{"compound": "ordered Ca0.5Sr1.5Zn", "space_group": "P4mm", "method": "optB88-vdW", "enthalpy of formation [eV per atom]": -0.21}